compound	symmetry	system	functional	remark	result	measured
monoclinic YGaSc3InN6	No. 8	-	GGA-PBE	doubtful: it includes the strain energy of another functional's geometry	mixing energy relative to Y2Sc3InN6 and Ga2Sc3InN6 in the Cm structure 7.007 meV/atom	-
orthorhombic AlCu	No. 59	(001) surface, film thickness 5.2 Å	GGA-PBE	-	average nearest-neighbour interatomic distance 2.562 angstrom; film thickness (nucleus to nucleus) 3.613 angstrom; smallest interatomic separation 2.562 angstrom	-
cubic ordered Sc0.25In0.75N	No. 221	-	PET-OMAD-S (machine-learned potential)	-	mean atomic volume 12 Å3/atom	-
MgZnO2	Cm	(010) surface, 8.3 Å film	rigid-ion Morse (force field)	-	surface energy γ 1.3 J m⁻²	-
monoclinic Hf2ZrS4Se2	No. 12	two-dimensional structure, 1 ML	r²SCAN+D3(BJ)	-	harmonic average of the effective mass of holes over crystal directions 0.241 m_e	-
monoclinic Bi2Sb2SeTe5	No. 8	neutral selenium on the bismuth site (site 2 of 2), 30-atom host supercell, chemical potentials taken from the elemental phases	r²SCAN+D3(BJ)	-	defect formation energy 1.7 eV	-
rhombohedral MgZnHf2O6	No. 146	neutral magnesium vacancy, 40-atom host supercell, chemical potentials taken from the elemental phases	SevenNet-0 (machine-learned potential)	-	defect formation energy 7.1 eV	-
MnBr2	-	two-dimensional structure	GGA-PBE	-	CBM depth below vacuum 4.4 eV	-
ilmenite NaSbO3	No. 148	-	HSE06@PBE	-	calculated bandgap energy 4.7 eV	band gap = 3.6 eV (ilmenite)
NbW2Mo	C2/m	neutral W vacancy, 32-atom cell	GGA-PBE	-	average outward displacement of the defect's nearest neighbors -0.033 angstrom; largest displacement of a host atom 0.072 angstrom	-
orthorhombic GaAl2PAs2	No. 44	(010) surface, film thickness 6.0 Å	HSE06@PBE	-	calculated E_g^dir 1.376 eV	-
monoclinic LiBi4Sb4InTe14	No. 10	-	MACE-MPA-0+D3(BJ) (machine-learned potential)	-	shear modulus (VRH average) 18.04 GPa; isotropic Young's modulus in the Voigt–Reuss–Hill (VRH) scheme 46.86 GPa; highest Γ-point phonon frequency of the simulation cell 218.2 1/cm; ν (Hill average) 0.298; polycrystalline P-wave velocity 2.987 km/s; aggregate shear-wave velocity V_S 1.601 km/s	-
AlB2	-	(11-20) film, about 8 Å thick	GGA-PBEsol	-	unit cell dimension a 3.259 angstrom; b-axis lattice constant 5.199 angstrom; average nearest-neighbour interatomic distance 1.910 angstrom; separation of the outermost nuclei along the surface normal 6.430 angstrom	-
rhombohedral CdPtF6	No. 148	gold replacing cadmium, 1 out of 4	r²SCAN	-	total spin moment m_s of the cell 1 μ_B; maximum site-projected spin moment 0.540 μ_B	-
rhombohedral Ga6BiPO14	No. 160	-	HSE06	doubtful: it includes the strain energy of another functional's geometry	mixing energy relative to Ga3PO7 and Ga3BiO7 in the R3m structure 25.42 meV/atom	-
Ba2HfZrO6	P4/mmm	neutral O vacancy (next to 1 Hf and 1 Zr), 30-atom cell, from the pure elements	GGA-PBEsol	doubtful: it includes the strain energy of another functional's geometry	defect formation energy 6.7 eV	-